Simulation summary

Calculations on AlN(10-10), with one OH on each top Al and one H on each top N, after replacing 4.3 OH per nm² by Cl (0.93 nm² surface cell) with r2SCAN+rVV10 (remark: the starting surface has a lower form) yield a vacuum-referenced VBM of the slab's upper half of -7.42 eV and an E_CBM − E_vac for the slab's top half of -2.34 eV.